Calculated properties

| Crystal | Case | Theory | Remark | tr(ε^S)/3 (static, relative) | Smallest eigenvalue of the static εr tensor at zero strain change | Intermediate principal value of the clamped static dielectric tensor | Maximum principal static dielectric constant, strain-clamped |
|---|---|---|---|---|---|---|---|
| tetragonal (P42/nmc) Hf0.25Zr0.75O2 with Ca on 3.12% of the cation sites and compensating vacancies on 1.56% of the O sites | stress-free, one quasi-random Zr24Hf7CaO63 cell | HSE06 hybrid DFT | the same calculation in r2SCAN+rVV10 missed its lab check | 55.4 | 20.1 | 68.7 | 77.4 |